When Sr(PF6)F [P21/m] is calculated with DFT-r2SCAN, the atomic volume is 13.6 Å³ per atom. We ran DFT-r2SCAN on ScHf<sub>2</sub>Sb [I-4, tetragonal] and found that its atomic volume is 22.7 Å³ per atom. We ran DFT-r2SCAN on SnNbS4 [P-3m1] and found that its atomic volume is 22.5 Å³ per atom. When Y<sub>2</sub>SI [R-3m, rhombohedral] is calculated with DFT-r2SCAN, the atomic volume is 26.0 Å³ per atom. When RbSbSe2 [P-1] is calculated with r²SCAN+rVV10, the atomic volume is 35.1 Å³ per atom. When Ge2ICl3 [P21/m] is calculated with r²SCAN+rVV10, the atomic volume is 28.3 Å³ per atom. When CaY<sub>2</sub>Te<sub>3</sub> [Immm, orthorhombic] is calculated with DFT-PBEsol, the atomic volume is 28.8 Å³ per atom. When Ga2SeS [P63mc] is calculated with rev-vdW-DF2, the atomic volume is 23.5 Å³ per atom. We ran DFT-r2SCAN on RaAcIn<sub>2</sub> [P4/mmm, tetragonal] and found that its atomic volume is 38.5 Å³ per atom. When AcAl<sub>2</sub>Si<sub>2</sub> [P-3m1, trigonal] is calculated with DFT-PBEsol, the atomic volume is 22.5 Å³ per atom. We ran r²SCAN+rVV10 on Rb3GeOS2 [C2/m] and found that its atomic volume is 27.6 Å³ per atom. When CaAgBr<sub>3</sub> [R3c, rhombohedral] is calculated with r²SCAN+rVV10, the atomic volume is 29.1 Å³ per atom. We ran optB86b-vdW on Ca2C2AsN3 [C2] and found that its atomic volume is 19.6 Å³ per atom. We ran DFT-r2SCAN on KY(CO<sub>3</sub>)F<sub>2</sub> [R3m, rhombohedral] and found that its atomic volume is 15.1 Å³ per atom. We ran DFT-r2SCAN on NaTaWB<sub>6</sub> [Pbam, orthorhombic] and found that its atomic volume is 9.7 Å³ per atom. When ScTi<sub>2</sub>AlC [P4/mmm, tetragonal] is calculated with r²SCAN+rVV10, the atomic volume is 15.5 Å³ per atom.